Calculated properties

RPBE//rev-vdW-DF2 run on elementary step cyclo[C(CH(CH3)2)CH2CH2CH(CH3)CH2CH2]* -> cyclo[C(CH(CH3)2)CH2CH2CH(CH3)CH2CH]* + H* on the Ru(10-11) surface (remark: not checked against measurements) finished: reaction energy (each species adsorbed separately) = -0.39 eV
optB88-vdW//r2SCAN+rVV10 run on amorphous Si3N4 surface with 4.3 NH2 nm⁻² and 4.3 NH nm⁻², reaction Ru(dmbd)(CO)3 → Ru(dmbd)(CO)2* + CO (Ru(dmbd)(CO)3 = tricarbonyl(2,3-dimethylbutadiene)ruthenium) at a full inhibitor layer of acetic acid (bound by AcOH + NH2* → C2H3O2* + NH3; 4.3 per nm²), 1.16 nm² supercell (remark: not checked against measurements; its edge-sharing tetrahedra may be unusually reactive; one patch of a glass that a learned potential made; the slab has a lower form) finished: reaction energy (from the separated reactants to the separated products) = 1.68 eV